Simulation summary

At the AM05 level, neutral Ga on the Al site in rhombohedral In2GaAlP4 [R3m, No. 160] (32-atom supercell, referenced to the pure elements) (remark: doubtful: it includes the strain energy of another functional's geometry) shows a defect formation enthalpy ΔHf of 0.29 eV.

According to r2SCAN+D3(BJ), orthorhombic Ba4BiAs [Cmcm, No. 63] has a D(E) averaged from about 0.4 eV below to about 0.4 eV above EF of 0.530 states/eV per atom.

At the PBEsol level, a (11-20)-oriented rhombohedral BeZn3S3Se surface [R3m, No. 160] (d_slab = 7.5 Å) shows a calculated smallest valence-to-conduction band gap at the same k-point of 2.608 eV.

According to PBE, hexagonal Zn2Mn3O8 [P63mc, No. 186] has a unit-cell parameter a of 5.797 angstrom and a unit cell dimension c of 9.395 angstrom.

At the LDA level, As at the Se position (site 4 of 4) in monoclinic In3SbS2Se4 [Cm, No. 8] (25% As doping) (remark: doubtful) shows a M_tot per cell of 0.000 μ_B and a largest local magnetic moment (spin contribution) of 0.000 μ_B.

According to PBE, Se at the Sb position in trigonal Ga3PAsSb [P3m1, No. 156] (site fraction 1/4) has a unit-cell parameter a of 4.116 angstrom, a unit cell dimension c of 10.08 angstrom, a ⟨dNN⟩ (dopant site, 4-fold coordination) of 2.605 angstrom and a volume change per atom of -0.614 %.

According to PBE, a neutral Ge vacancy (site 1 of 2) in tetragonal HfZrGe2O8 [I-4, No. 82] (supercell of 24 atoms) has a M_tot per cell of 3.999 μ_B and a largest local magnetic moment (spin contribution) of 0.589 μ_B.

At the SevenNet-0+D3(BJ) (machine-learned potential) level, cubic ordered Cs0.75Rb0.25H [Pm-3m, No. 221] shows an incompressibility of 16 GPa.

At the r2SCAN+D3(BJ) level, a (1 0 0)-oriented orthorhombic MgZnHgTe3 surface [Imm2, No. 44] (d_slab = 11.2 Å) shows a calculated VBM–CBM gap of 1.57 eV.

At the GFN1-xTB (tight binding) level, tetragonal AlIn2Ga2P5 [I-4m2, No. 119] shows a G_Hill of 33.01 GPa, a modulus of elasticity (Hill average) of 85.89 GPa, an elastic constant C11 of 120.1 GPa, an elastic constant C12 of 36.59 GPa, an elastic constant C13 of 58.01 GPa and an elastic constant C33 of 101.9 GPa.

At the r2SCAN level, a neutral C vacancy in cubic diamond (carbon) (54-atom supercell, referenced to the pure elements) (remark: doubtful: it includes the strain energy of another functional's geometry) shows a defect formation enthalpy ΔHf of 6.42 eV. As measured, C (graphite, P63/mmc) has a vacancy formation energy of 7 eV (for C).

According to r2SCAN+D3(BJ), a neutral Hf vacancy in hafnon (hafnium silicate) (36-atom supercell, referenced to the pure elements) (remark: doubtful: it includes the strain energy of another functional's geometry) has a defect formation enthalpy ΔHf of 19.33 eV.

At the MACE-MPA-0 (machine-learned potential) level, orthorhombic ordered Ta0.25Nb0.75O2 [Cmmm, No. 65] shows a G_Hill of 75.37 GPa and a modulus of elasticity (Hill average) of 204.6 GPa.

At the MACE-MPA-0 (machine-learned potential) level, a (0 0 1)-oriented cubic nickel diphosphide surface (d_slab = 8.1 Å) shows a surface formation energy of 0.90 J/m².

At the PBE0 level, a neutral Si vacancy in C4Si [R-3m] (70-atom cell) shows a calculated largest Eg near the Fermi energy of 1.298 eV and a calculated electronic gap between occupied and empty levels of 1.039 eV.

At the PBE+D3 level, cubic ordered Zn0.25Hg0.75S [P-43m, No. 215] shows a heat of formation of -0.39 eV per atom.

According to rev-vdW-DF2, trigonal ZrTaTe4 [P-3m1, No. 164] has a D(E) averaged from about 0.4 eV below to about 0.4 eV above EF of 0.499 states/eV per atom.

At the r2SCAN level, orthorhombic RuNiGe2 [Pmn21, No. 31] shows an atomic volume of 14.1 Å3/atom.

At the PBEsol level, a (1 1 0)-oriented cubic Ni2AgSn surface [Fm-3m, No. 225] (d_slab = 8.6 Å) shows a workfunction of 4.72 eV.

At the PBE level, the (100) surface of SnSi2CGe2 [Imm2] (3.8 Å film) shows a surface formation energy of 0.75 J/m².

At the PBE level, a (1 1 0)-oriented tetragonal HfZr2N3 surface [I4/mmm, No. 139] (d_slab = 9.2 Å) shows a D(E) averaged from about 0.2 eV below to about 0.2 eV above EF of 0.410 states/eV per atom.

At the PBEsol level, a (11-20)-oriented trigonal K2PtC2 surface [P-3m1, No. 164] (d_slab = 12.7 Å) shows an E_vac − E_CBM of 2.27 eV.

At the PET-MAD-S 1.6+D3(BJ) (machine-learned potential) level, PbGeC2 [P3m1] shows an incompressibility of 121 GPa.

According to LDA, a free-standing 2D crystal of monoclinic TiMoTe4 [C2/m, No. 12] (2L) has a D(E) averaged from about 0.2 eV below to about 0.2 eV above EF of 0.725 states/eV per atom.

At the r2SCAN level, a (1 1 0)-oriented cubic boron arsenide surface [F-43m, No. 216] (d_slab = 11.8 Å) shows a surface formation energy of 1.60 J/m².

According to LDA, Hf4SeS3Te4 [P3m1] has a D(E) averaged from about 0.4 eV below to about 0.4 eV above EF of 0.218 states/eV per atom.

According to PBEsol+D3, a (1 0 0)-oriented orthorhombic gallium(III) sulfide surface [Imm2, No. 44] (d_slab = 5.4 Å) (remark: doubtful: it includes the strain energy of another functional's geometry) has a surface formation energy of 0.73 J/m².

At the PBE level, P substituting for C in Hf2TiCN2 [P3m1] (1 in 4) (remark: doubtful: it includes the strain energy of another functional's geometry) shows a ΔE_sub of 1.30 eV.

According to LDA, rhombohedral ordered SnSe0.5Te0.5 [R-3m, No. 166] has a calculated electronic gap between occupied and empty levels of 0.038 eV.

According to SevenNet-l3i5 (machine-learned potential), Ta2NbCo3Ge2Si [Amm2] has an incompressibility of 205 GPa.

At the PBE level, orthorhombic ordered AlAs0.75Sb0.25 [Amm2, No. 38] (remark: doubtful) shows a static dielectric constant κ of 12.5.

At the r2SCAN level, a (1 0 0)-oriented orthorhombic Ga2AsCl surface [Pmn21, No. 31] (d_slab = 6.0 Å) (remark: doubtful: it includes the strain energy of another functional's geometry) shows a surface formation energy of 0.28 J/m².